A Zn atom (bonded to 4 O at 1.97 to 2.06 Å) in amorphous mixed oxide of indium, gallium and zinc in the atomic proportions 1:1:4 (defect-free, quenched sample 2) was studied in r2SCAN with semicore states (remark: such values missed their lab check; a learned potential made the glass), where its QCC C_Q for Zn-67 equals -19.5 MHz.

Within r2SCAN with semicore states, a Zn atom (bonded to 5 O at 1.97 to 2.47 Å) in amorphous mixed oxide of indium, gallium and zinc in the atomic proportions 1:3:6 (defect-free, quenched sample 1) (remark: such values missed their lab check; a learned potential made the glass) is found to have a QCC C_Q for Zn-67 of -22.3 MHz.

Within r²SCAN, a Zn atom (bonded to 4 O; 1.98 Å from the defect) at an O vacancy (charge +2; the missing O was bonded to 4 Zn; nearest metals Zn at 2.0 Å, Zn at 2.4 Å, Zn at 2.4 Å, Zn at 2.5 Å and Zn at 3.2 Å) in a-In-Zn-O (cation ratio In:Zn = 1:5) (remark: such values missed their lab check; a learned potential made the glass; includes a lasting rearrangement of the glass; the sign means little, as η is near 1) is found to have a QCC C_Q for Zn-67 of 15.5 MHz and a quadrupolar asymmetry parameter ηQ of 0.94.

Within HSE06 on r2SCAN geometries, a Zn atom (bonded to 4 O; 3.43 Å from the defect) at an O vacancy (charge 0; the missing O was bonded to 1 In, 1 Ga and 1 Zn; nearest metals Zn at 1.4 Å, Ga at 1.7 Å, In at 1.9 Å, Zn at 2.8 Å and Zn at 3.4 Å) in InGaZnO₄ (amorphous, low density, 5.53 g/cm³) (remark: such values missed their lab check; a learned potential made the glass; the sign means little, as η is near 1) is found to have a QCC C_Q for Zn-67 of -21.8 MHz.

A Zn atom (bonded to 3 O; 3.50 Å from the defect) at an O vacancy holding one H (charge +1; as H on metal; the missing O was bonded to 2 In and 2 Zn; nearest metals Zn at 1.8 Å, Zn at 1.9 Å, In at 2.0 Å, In at 2.6 Å and In at 3.7 Å) in amorphous mixed oxide of indium, gallium and zinc in the atomic proportions 4:2:3 was studied in LAK on r2SCAN geometries (remark: such values missed their lab check; a learned potential made the glass), where its QCC C_Q for Zn-67 equals 48.8 MHz.

A Zn atom (bonded to 4 O; 3.73 Å from the defect) at an O vacancy holding two H (charge 0; as two H on metals; the missing O was bonded to 3 In; nearest metals In at 2.0 Å, In at 2.1 Å, In at 2.3 Å, In at 2.8 Å and In at 3.3 Å) in amorphous In-Zn oxide (In:Zn = 5:1) was studied in r²SCAN (remark: such values missed their lab check; a learned potential made the glass), where its QCC C_Q for Zn-67 equals -17.2 MHz and its quadrupolar asymmetry parameter ηQ equals 0.35.

A Zn atom (bonded to 4 O at 1.90 to 2.12 Å) in amorphous mixed oxide of indium, gallium and zinc in the atomic proportions 2:1:2 (defect-free, quenched sample 2) was studied in LAK on r2SCAN geometries (remark: such values missed their lab check; a learned potential made the glass), where its QCC C_Q for Zn-67 equals -26.6 MHz.

A Zn atom (bonded to 4 O; 2.69 Å from the defect) at interstitial H (charge -1; as H on metal; nearest metals Ga at 1.8 Å, In at 2.1 Å, Zn at 2.6 Å, Zn at 2.7 Å and In at 3.0 Å) in amorphous mixed oxide of indium, gallium and zinc in the atomic proportions 2:1:1 was studied in HSE06 on r2SCAN geometries (remark: such values missed their lab check; a learned potential made the glass; usually not the lowest form at this charge), where its QCC C_Q for Zn-67 equals -21.5 MHz.

A Zn atom (bonded to 4 O at 1.93 to 2.00 Å) in amorphous In-Ga-Zn oxide (In:Ga:Zn = 3:1:2) (defect-free, quenched sample 5) was studied in r2SCAN with semicore states (remark: such values missed their lab check; a learned potential made the glass), where its QCC C_Q for Zn-67 equals 16.4 MHz.

Within r²SCAN, a Zn atom (bonded to 3 O and 1 H; to 3 O without the defect; 2.11 Å from the defect) at an O vacancy holding two H (charge 0; as two H on metals; the missing O was bonded to 4 Zn; nearest metals Zn at 1.7 Å, Zn at 1.8 Å, Zn at 2.8 Å, Zn at 2.9 Å and Zn at 3.7 Å) in amorphous Ga-Zn oxide (Ga:Zn = 1:5) (remark: such values missed their lab check; a learned potential made the glass) is found to have a QCC C_Q for Zn-67 of 44.8 MHz and a quadrupolar asymmetry parameter ηQ of 0.38.

A Zn atom (bonded to 5 O at 2.00 to 2.16 Å) in amorphous mixed oxide of indium, gallium and zinc in the atomic proportions 2:1:3 (defect-free, quenched sample 2) was studied in LAK on r2SCAN geometries (remark: such values missed their lab check; a learned potential made the glass), where its QCC C_Q for Zn-67 equals 18.9 MHz.

A Zn atom (bonded to 4 O; 3.73 Å from the defect) at interstitial H (charge -1; as a hydroxyl; nearest metals Zn at 2.5 Å, Zn at 2.6 Å, Zn at 2.7 Å, In at 2.8 Å and Zn at 3.0 Å) in amorphous In-Zn oxide (In:Zn = 1:1) was studied in HSE06 on r2SCAN geometries (remark: such values missed their lab check; a learned potential made the glass; it may ionize in a larger cell; metals trap two of the electrons, and in HSE06 such forms are almost never as stable as charge +1; includes a lasting rearrangement of the glass), where its QCC C_Q for Zn-67 equals 26.1 MHz.

A Zn atom (bonded to 3 O; to 4 O without the defect; 1.85 Å from the defect) at an O vacancy holding one H (charge -1; as H on metal; the missing O was bonded to 1 Ga and 3 Zn; nearest metals Zn at 1.5 Å, Zn at 1.6 Å, Zn at 1.8 Å, Zn at 2.0 Å and Zn at 3.3 Å) in a-Ga-Zn-O (cation ratio Ga:Zn = 1:2) was studied in HSE06 on r2SCAN geometries (remark: such values missed their lab check; a learned potential made the glass; metals trap two of the electrons, and in HSE06 such forms are almost never as stable as charge +1; the sign means little, as η is near 1), where its QCC C_Q for Zn-67 equals -20.8 MHz.

Within r²SCAN, a Zn atom (bonded to 4 O at 1.94 to 2.24 Å) in amorphous mixed oxide of indium, gallium and zinc in the atomic proportions 5:1:3 (defect-free, quenched sample 4) (remark: such values missed their lab check; a learned potential made the glass) is found to have a QCC C_Q for Zn-67 of 25.1 MHz and a quadrupolar asymmetry parameter ηQ of 0.32.

A Zn atom (neighbours O at 1.91, 2.00, 2.07 and 2.41 Å; H at 1.65 Å; nearest metal Zn at 2.86 Å; 1.65 Å from the defect) at an O vacancy holding one H (charge -1; as H on metal; the missing O was bonded to 4 Zn; nearest metals Zn at 1.3 Å, Zn at 1.7 Å, Zn at 1.7 Å, Zn at 2.8 Å and In at 3.3 Å) in amorphous In-Zn oxide (In:Zn = 1:3) was studied in HSE06 on r2SCAN geometries (remark: such values missed their lab check; a learned potential made the glass; it may ionize in a larger cell; metals trap two of the electrons, and in HSE06 such forms are almost never as stable as charge +1; includes a lasting rearrangement of the glass), where its QCC C_Q for Zn-67 equals 18.9 MHz and its quadrupolar asymmetry parameter ηQ equals 0.56.

Within HSE06 on r2SCAN geometries, a Zn atom (bonded to 4 O; 3.90 Å from the defect) at an O vacancy holding one H (charge -1; as H on metal; the missing O was bonded to 1 In, 1 Ga and 2 Zn; nearest metals In at 1.7 Å, In at 2.1 Å, Zn at 2.2 Å, Ga at 2.7 Å and Zn at 3.2 Å) in amorphous In-Ga-Zn oxide (In:Ga:Zn = 1:1:2) (remark: such values missed their lab check; a learned potential made the glass; metals trap two of the electrons, and in HSE06 such forms are almost never as stable as charge +1; includes a lasting rearrangement of the glass) is found to have a QCC C_Q for Zn-67 of 15.1 MHz.

A Zn atom (bonded to 4 O at 1.88 to 2.11 Å) in a-Ga-Zn-O (cation ratio Ga:Zn = 5:1) (defect-free, quenched sample 2) was studied in HSE06 on r2SCAN geometries (remark: such values missed their lab check; a learned potential made the glass), where its QCC C_Q for Zn-67 equals 40.6 MHz.

A Zn atom (bonded to 4 O; 3.27 Å from the defect) at interstitial H (charge -1; as a hydroxyl; nearest metals Ga at 2.4 Å, Zn at 2.6 Å, In at 3.0 Å, Ga at 3.1 Å and Zn at 3.3 Å) in amorphous mixed oxide of indium, gallium and zinc in the atomic proportions 1:3:2 was studied in LAK on r2SCAN geometries (remark: such values missed their lab check; a learned potential made the glass; metals trap two of the electrons, and in HSE06 such forms are almost never as stable as charge +1; includes a lasting rearrangement of the glass), where its QCC C_Q for Zn-67 equals 22.9 MHz.

Within HSE06 on r2SCAN geometries, a Zn atom (bonded to 4 O; to 5 O without the defect; 2.61 Å from the defect) at an O vacancy (charge 0; the missing O was bonded to 2 In and 2 Zn; nearest metals In at 1.7 Å, Zn at 2.1 Å, In at 2.2 Å, Zn at 2.6 Å and Ga at 3.2 Å) in amorphous mixed oxide of indium, gallium and zinc in the atomic proportions 3:1:1 (remark: such values missed their lab check; a learned potential made the glass) is found to have a QCC C_Q for Zn-67 of 15.0 MHz.

A Zn atom (bonded to 4 O at 1.88 to 2.01 Å) in a-Ga-Zn-O (cation ratio Ga:Zn = 1:1) (defect-free, quenched sample 2) was studied in LAK on r2SCAN geometries (remark: such values missed their lab check; a learned potential made the glass), where its QCC C_Q for Zn-67 equals -19.4 MHz.